First-principles data

[LAK on r2SCAN geometries] heavily gallium-doped 4H-SiC (P6_3mc) with 1.56% carbon-site substitution (7.6×10²⁰ cm⁻³), neutral impurity under periodic boundary conditions, hexagonal-layer site surrounded by 4 Si, site-symmetry group 3m, cell held at the undoped r2SCAN lattice, without spin-orbit coupling (remark: not checked against measurements; another form is close in energy, and other methods may prefer it): band velocity relative to the undoped band's (corrected for the array's band folding, valence band, at the level that one hole per dopant would reach) = 0.92, spectral weight kept by the valence band after unfolding, at the nominal E_F for one hole per dopant = 79 %, share of the band on Ga (valence band, at the level that one hole per dopant would reach) = 0.6 %, share of the band on the replaced atom before doping (valence band, at the level that one hole per dopant would reach) = 1.2 %
[RPBE//rev-vdW-DF2] the reaction CO* → C* + O* on W(110) (remark: not checked against measurements): reaction energy relative to isolated adsorbed species, without coadsorbate interactions = -1.53 eV
[rev-vdW-DF2//r2SCAN+rVV10] pristine Ru(0001), HfCl4 adsorbed on a full inhibitor layer of 2,2,6,6-tetramethyl-3,5-heptanedione (enol) (bound by Hthd → C11H19O2* + ½ H2; 1.9 per nm²), less one molecule per cell,, slab cell with a surface area of 1.57 nm² (remark: not checked against measurements): molecular adsorption energy (negative if bound) = -2.47 eV
[r2SCAN+rVV10] clean AlN(10-10), reaction GaCl3(g) → GaCl2* + Cl* (dissociative adsorption; GaCl2 goes to the N atom and Cl to the Al atom) at two bonded surface atoms (bare Al and bare N), 1.23 nm² cell (remark: not checked against measurements): ΔE_ads before reaction (negative if bound) = -3.98 eV, reaction energy ΔE, separated reactants → product = -4.10 eV
[ωB97X-D3(BJ)] gaseous PtMe(cod)⁺, singlet, cation of: (1,5-cyclooctadiene)(methyl)platinum: vibrational zero-point energy = 6.039 eV
[r2SCAN with HSE06 band edges] wurtzite zinc oxide (P63mc), Mo_i (remark: a lower state may be missing; the guest may have taken a host atom's site; less sure for a partly filled d or f shell; an unsure finite-size correction; the host's gap may be too narrow): (6+/5+) transition level above the valence band = 0.55 eV, (6+/5+) transition level below the conduction band = 1.99 eV
[LAK on r2SCAN geometries] melt-quenched amorphous InGaZnO4 (quench rate 3 K/ps), O atom (bonded to 2 In and 2 Zn; 3.65 Å from the defect) at interstitial H (charge +1; as a hydroxyl; nearest metals Zn at 2.5 Å, In at 2.6 Å, Ga at 2.9 Å, Zn at 2.9 Å and Zn at 3.1 Å) (remark: such values missed their lab check; a learned potential made the glass; includes a lasting rearrangement of the glass; the sign means little, as η is near 1): ¹⁷O QCC (C_Q) = 2.35 MHz
[LAK on r2SCAN geometries] a-InZnO (In:Zn = 1:3), O atom (bonded to 3 Zn; 3.31 Å from the defect) at an O vacancy (charge +2; the missing O was bonded to 4 Zn; nearest metals Zn at 2.4 Å, Zn at 2.5 Å, Zn at 2.5 Å, Zn at 2.6 Å and Zn at 2.8 Å) (remark: such values missed their lab check; a learned potential made the glass; the sign means little, as η is near 1): ¹⁷O QCC (C_Q) = -4.22 MHz
[r2SCAN+rVV10] a 5-layer stack of BN in Ab Ba Ac Cb Bc stacking, sites lettered from the bottom, anions in capitals (remark: not checked against measurements): conduction band minimum at M relative to the top vacuum level = -1.190 eV, fraction of the CBM probability density in layer 1 from the bottom = 1 %, fraction of the CBM probability density in layer 2 from the bottom = 8 %, fraction of the CBM probability density in layer 3 from the bottom = 23 %, fraction of the CBM probability density in layer 4 from the bottom = 45 %, fraction of the CBM probability density in layer 5 from the bottom = 23 %
[optB88-vdW//PBE0-D3(BJ)] gas-phase reaction Ru(C2H5)Cp(CO)2 → RuCp(CO)2 + C2H5 (remark: not checked against measurements): Δ_rH(298 K) = 220.3 kJ mol⁻¹
[transition-state theory on RPBE//r2SCAN+rVV10] hydroxylated monoclinic HfO2(001), with 7.6 bridging OH per nm², reaction O-H* + InMe3 → O-InMe2* + CH4 (first ligand exchange), lateral cell size 1.06 nm² (remark: r2SCAN+rVV10 missed its lab check on barriers): log_10 r for barrier crossing from the gas phase (r in s⁻¹ per unoccupied site, p = 1 Torr, T = 300 °C) = -6.6, log_10 r for barrier crossing from the gas phase (r in s⁻¹ per unoccupied site, p = 1 Torr, T = 400 °C) = -5.6
[B2GP-PLYP-D3(BJ)//ωB97X-D3(BJ)] the gas-phase dissociative electron attachment e⁻ + BMeCl2 → BCl2⁻ + CH3 (remark: not checked against measurements): 0 K thermochemical threshold energy = 3.21 eV